Computed values

When a free-standing (210)-cut slab of Pbca TiO2 (brookite) containing 5 layers of metal atoms (orientation given in the axes of a 9.2 × 5.4 × 5.1 Å cell, both faces clean) is calculated with PBEsol on r²SCAN+rVV10 geometries (remark: not checked against measurements; these methods wrongly put other TiO2 phases below rutile), the relative energy E_rel (bulk P42/mnm rutile = 0) is 140.7 meV per cation and the energy of the parent bulk crystal relative to bulk rutile (P42/mnm) is -41.9 meV per cation.